Calculated properties

Crystal & Symmetry & Case & Functional & Remark & Result & experiment \\
\hline
PbSnTeSe & Pmm2 & -1% uniaxial strain along [100] & DFT-r2SCAN & - & theoretical band gap 0.18 eV & - \\
Ba2SrBr6 & P-62m & - & vdW-DF3-opt2 & - & mean electron mass 0.51 electron masses & - \\
CsNaTa2O6 & Amm2 & - & DFT (LDA) & - & mean electron mass 0.46 electron masses & - \\
Co2Pt2Ni & Imm2 & under biaxial strain of -1.5% in the (001) plane & DFT-PBEsol & - & lattice constant a 2.594 Å; lattice constant b 3.507 Å; lattice constant c 13.54 Å; density 15.28 g/cm³; mean distance to the nearest neighbour 2.463 Å; shortest distance from Ni to its first shell of neighbours 2.368 Å & - \\
CuAgCdGeSe2Te2 & P1 & under uniaxial strain of -2% in the [010] direction & PET-MAD-S 1.6 (machine-learned potential) & - & volume 27.3 Å³ per atom & - \\
Cd6Zn4Se2TeS7 & Pm & - & WC & - & theoretical smallest direct gap 0.207 eV & - \\
P & R-3m & - & HSE03 & - & theoretical band gap 0.00 eV & P (black phosphorus, Cmce): band gap = 0.3 eV (bulk) \\
TiMoPt4Ag2 & P-4m2 & - & DFT-PBEsol & - & energy of formation -0.14 eV per atom & - \\
TiFe2In & P4/mmm & - & DFT-r2SCAN & doubtful: it relaxed to a cell whose proportions differ from the given one's by over 8% & density of states within about 0.2 eV of the Fermi level 0.811 states/eV per atom; mean Fermi velocity 3.024 10⁵ m/s; spin polarisation near the Fermi level -26.01 %; shear modulus (Hill average) 25.65 GPa; Young's modulus (Hill average) 71.20 GPa; elastic constant C11 134.0 GPa & - \\
PdNiSn & P4/nmm & - & SevenNet-l3i5 (machine-learned potential) & - & energy of formation -0.39 eV per atom & - \\
Ca5Au4Tl & P4/mmm & - & DFT-r2SCAN & - & energy of formation -0.76 eV per atom & - \\
In3Se2S2 & C2/m & - & MACE-MPA-0 (machine-learned potential) & - & lowest optical phonon at the zone centre (negative if imaginary) 36.69 cm⁻¹ & - \\